a-Si-N-O (34 at.% N and 5 at.% O, balance Si, density 2.690 g/cm³) by r2SCAN+rVV10 (remark: a learned potential made the glass) → modulus of elasticity 175 GPa, mean coordination number (MCN) 3.55, average distance between bonded atoms 1.966 angstrom, energy of formation ΔEf -0.708 eV atom⁻¹, pressure -0.089 GPa
a-C:H (15 at.% H, density 2.401 g/cm³) by r2SCAN+rVV10 (remark: a learned potential made the glass) → modulus of elasticity 347 GPa, mean coordination number (MCN) 3.34, average distance between bonded atoms 1.481 angstrom, energy of formation ΔEf 0.451 eV atom⁻¹, pressure 1.8 GPa
a-Si0.849N0.151:H (14 at.% H, density 2.498 g/cm³) by r2SCAN+rVV10 (remark: a learned potential made the glass) → modulus of elasticity 123 GPa, average distance between bonded atoms 2.189 angstrom, energy of formation ΔEf -0.00814 eV atom⁻¹, pressure 4.4 GPa
a-Se-Sb (7 at.% Sb, balance Se) by r2SCAN+rVV10 (remark: a learned potential made the glass) → modulus of elasticity 11.9 GPa, mean coordination number (MCN) 2.09, energy of formation ΔEf 0.0575 eV atom⁻¹
a-SiB0.375C4.875 (density 2.921 g/cm³) by r2SCAN+rVV10 (remark: a learned potential made the glass) → modulus of elasticity 388 GPa, mean coordination number (MCN) 3.67, average distance between bonded atoms 1.652 angstrom, energy of formation ΔEf 0.535 eV atom⁻¹, pressure 9.0 GPa
a-Si0.071C0.929:H (16 at.% H, density 2.163 g/cm³) by r2SCAN+rVV10 (remark: a learned potential made the glass) → modulus of elasticity 212 GPa, mean coordination number (MCN) 3.25, average distance between bonded atoms 1.528 angstrom, energy of formation ΔEf 0.398 eV atom⁻¹, pressure 1.2 GPa
a-Si0.419C0.581:H (14 at.% H, density 2.341 g/cm³) by r2SCAN+rVV10 (remark: a learned potential made the glass) → modulus of elasticity 198 GPa, average distance between bonded atoms 1.871 angstrom, energy of formation ΔEf 0.227 eV atom⁻¹, pressure -4.9 GPa
a-Si:H (28 at.% H, density 2.260 g/cm³) by r2SCAN+rVV10 (remark: a learned potential made the glass) → modulus of elasticity 96.5 GPa, average distance between bonded atoms 2.323 angstrom, energy of formation ΔEf 0.239 eV atom⁻¹, pressure 5.2 GPa
a-B0.754C0.246:H (35 at.% H, density 1.580 g/cm³) by r2SCAN+rVV10 (remark: a learned potential made the glass) → modulus of elasticity 96.1 GPa, mean coordination number (MCN) 5.21, average distance between bonded atoms 1.732 angstrom, energy of formation ΔEf 0.0698 eV atom⁻¹, pressure 1.1 GPa
amorphous Si72H20C8 at 2.381 g/cm³ by r2SCAN+rVV10 (remark: a learned potential made the glass) → modulus of elasticity 111 GPa, mean coordination number (MCN) 4.03, average distance between bonded atoms 2.279 angstrom, energy of formation ΔEf 0.222 eV atom⁻¹, pressure 4.9 GPa
amorphous C58H42 at 2.018 g/cm³ by r2SCAN+rVV10 (remark: a learned potential made the glass) → modulus of elasticity 167 GPa, mean coordination number (MCN) 3.48, average distance between bonded atoms 1.486 angstrom, energy of formation ΔEf 0.172 eV atom⁻¹, pressure 12 GPa
a-SiB3.722C0.833 (density 2.630 g/cm³) by r2SCAN+rVV10 (remark: a learned potential made the glass) → modulus of elasticity 308 GPa, mean coordination number (MCN) 5.12, average distance between bonded atoms 1.838 angstrom, energy of formation ΔEf 0.284 eV atom⁻¹, pressure 0.78 GPa
a-S-Te-As (28 at.% Te and 17 at.% As, balance S) by r2SCAN+rVV10 (remark: a learned potential made the glass) → modulus of elasticity 15.2 GPa, mean coordination number (MCN) 2.25, energy of formation ΔEf 0.0560 eV atom⁻¹
a-C:H (35 at.% H, density 1.646 g/cm³) by r2SCAN+rVV10 (remark: a learned potential made the glass) → modulus of elasticity 83.4 GPa, mean coordination number (MCN) 3.20, average distance between bonded atoms 1.435 angstrom, energy of formation ΔEf 0.170 eV atom⁻¹, pressure 1.5 GPa
amorphous C54Si38N8 at 2.042 g/cm³ by r2SCAN+rVV10 (remark: a learned potential made the glass) → modulus of elasticity 127 GPa, average distance between bonded atoms 1.822 angstrom, energy of formation ΔEf 0.390 eV atom⁻¹, pressure -4.9 GPa
amorphous Si82H18 at 2.319 g/cm³ by r2SCAN+rVV10 (remark: a learned potential made the glass) → modulus of elasticity 108 GPa, mean coordination number (MCN) 4.01, average distance between bonded atoms 2.331 angstrom, energy of formation ΔEf 0.245 eV atom⁻¹, pressure 4.1 GPa
a-SiC0.053 (density 2.349 g/cm³) by r2SCAN+rVV10 (remark: a learned potential made the glass) → modulus of elasticity 124 GPa, average distance between bonded atoms 2.314 angstrom, energy of formation ΔEf 0.277 eV atom⁻¹, pressure 0.22 GPa
a-Si0.312C0.688:H (20 at.% H, density 2.647 g/cm³) by r2SCAN+rVV10 (remark: a learned potential made the glass) → modulus of elasticity 248 GPa, average distance between bonded atoms 1.778 angstrom, energy of formation ΔEf 0.286 eV atom⁻¹, pressure 6.4 GPa
a-Si-N-O (17 at.% N and 9 at.% O, balance Si, density 2.383 g/cm³) by r2SCAN+rVV10 (remark: a learned potential made the glass) → modulus of elasticity 124 GPa, mean coordination number (MCN) 3.62, average distance between bonded atoms 2.127 angstrom, energy of formation ΔEf -0.462 eV atom⁻¹, pressure -1.5 GPa
a-SiB0.354C0.5N0.229 (density 2.307 g/cm³) by r2SCAN+rVV10 (remark: a learned potential made the glass) → modulus of elasticity 160 GPa, average distance between bonded atoms 1.950 angstrom, energy of formation ΔEf 0.0531 eV atom⁻¹, pressure -5.6 GPa
amorphous B64H15Si14O7 at 2.290 g/cm³ by r2SCAN+rVV10 (remark: a learned potential made the glass) → modulus of elasticity 200 GPa, mean coordination number (MCN) 5.21, average distance between bonded atoms 1.834 angstrom, energy of formation ΔEf -0.0257 eV atom⁻¹, pressure 1.5 GPa
a-SiC1.645N0.581 (density 2.903 g/cm³) by r2SCAN+rVV10 (remark: a learned potential made the glass) → modulus of elasticity 304 GPa, mean coordination number (MCN) 3.57, average distance between bonded atoms 1.730 angstrom, energy of formation ΔEf 0.0193 eV atom⁻¹, pressure 0.18 GPa
a-Si:H (43 at.% H, density 1.873 g/cm³) by r2SCAN+rVV10 (remark: a learned potential made the glass) → modulus of elasticity 54.8 GPa, mean coordination number (MCN) 4.00, average distance between bonded atoms 2.334 angstrom, energy of formation ΔEf 0.174 eV atom⁻¹, pressure 2.2 GPa
amorphous Si$_{0.37}$B$_{0.39}$N$_{0.24}$ (2.343 g/cm3) by r2SCAN+rVV10 (remark: a learned potential made the glass) → modulus of elasticity 158 GPa, mean coordination number (MCN) 3.89, average distance between bonded atoms 1.880 angstrom, energy of formation ΔEf -0.208 eV atom⁻¹, pressure -1.8 GPa
a-C:H (46 at.% H, density 1.830 g/cm³) by r2SCAN+rVV10 (remark: a learned potential made the glass) → modulus of elasticity 116 GPa, mean coordination number (MCN) 3.44, average distance between bonded atoms 1.474 angstrom, energy of formation ΔEf 0.0923 eV atom⁻¹, pressure 9.9 GPa
a-B0.815C0.185:H (46 at.% H, density 1.953 g/cm³) by r2SCAN+rVV10 (remark: a learned potential made the glass) → modulus of elasticity 213 GPa, mean coordination number (MCN) 5.65, average distance between bonded atoms 1.715 angstrom, energy of formation ΔEf 0.148 eV atom⁻¹, pressure 23 GPa
a-B-C-N (16 at.% C and 7 at.% N, balance B, density 2.463 g/cm³) by r2SCAN+rVV10 (remark: a learned potential made the glass) → modulus of elasticity 360 GPa, mean coordination number (MCN) 5.01, average distance between bonded atoms 1.717 angstrom, energy of formation ΔEf 0.0966 eV atom⁻¹, pressure -1.6 GPa
a-Si0.117C0.883:H (40 at.% H, density 2.168 g/cm³) by r2SCAN+rVV10 (remark: a learned potential made the glass) → modulus of elasticity 184 GPa, average distance between bonded atoms 1.617 angstrom, energy of formation ΔEf 0.203 eV atom⁻¹, pressure 10 GPa
amorphous C56H44 at 2.308 g/cm³ by r2SCAN+rVV10 (remark: a learned potential made the glass) → modulus of elasticity 291 GPa, mean coordination number (MCN) 3.68, average distance between bonded atoms 1.493 angstrom, energy of formation ΔEf 0.210 eV atom⁻¹, pressure 26 GPa
a-Si3N (density 2.448 g/cm³) by r2SCAN+rVV10 (remark: a learned potential made the glass) → modulus of elasticity 141 GPa, mean coordination number (MCN) 3.73, average distance between bonded atoms 2.122 angstrom, energy of formation ΔEf -0.269 eV atom⁻¹, pressure -1.9 GPa
amorphous Si53N47 at 2.685 g/cm³ by r2SCAN+rVV10 (remark: a learned potential made the glass) → modulus of elasticity 195 GPa, average distance between bonded atoms 1.879 angstrom, energy of formation ΔEf -0.765 eV atom⁻¹, pressure -3.4 GPa
a-In2Ge5Te3 by r2SCAN+rVV10 (remark: a learned potential made the glass) → modulus of elasticity 49.3 GPa, mean coordination number (MCN) 3.63, energy of formation ΔEf -0.0153 eV atom⁻¹